4H-Ag (space group P6_3/mmc), ε_biax = +1.2% in the (0001) plane by DFT (PBEsol) (remark: doubtful) → total energy per atom referenced to zero strain 2.469 meV atom⁻¹
Hg2Zn2S3Te (space group P3m1), shear strain of +2.25% between the [1-100] and [0001] directions by DFT (PBE) → total energy per atom referenced to zero strain 0.530 meV atom⁻¹, tangential stress 0.309 GPa
yttrium scandium indium nitride YScInN3 (space group P3m1), ε_biax = -2.4% in the (11-20) plane by DFT (PBEsol) → total energy per atom referenced to zero strain 19.10 meV atom⁻¹, average in-plane stress (tensile positive) -10.05 GPa
magnesium zinc oxide MgZn2O3 (space group P3m1), ε_biax = -3% in the (0001) plane by DFT (PBEsol) → total energy per atom referenced to zero strain 14.60 meV atom⁻¹, average in-plane stress (tensile positive) -6.761 GPa
titanium vanadium nitride Ti4VN5 (space group R-3m), ε_biax = +0.75% in the (11-20) plane by MACE-MPA-0 (machine-learned potential) → total energy per atom referenced to zero strain 1.481 meV atom⁻¹, average in-plane stress (tensile positive) 3.341 GPa
HfO2 (space group P42/nmc), +1.5% biaxial strain in the (001) plane by rVV10 → total energy per atom referenced to zero strain 8.413 meV atom⁻¹, average in-plane stress (tensile positive) 7.987 GPa
cadmium zinc selenide Cd3ZnSe4 (space group P3m1), ε_biax = -1.5% in the (0001) plane by MACE-MPA-0 (machine-learned potential) → total energy per atom referenced to zero strain 3.208 meV atom⁻¹, average in-plane stress (tensile positive) -1.220 GPa
GeSi5C6 (space group P3m1), under biaxial strain of -4.5% in the (0001) plane, other dimensions fixed by DFT (PBE) → total energy per atom referenced to zero strain 85.97 meV atom⁻¹, average in-plane stress (tensile positive) -31.28 GPa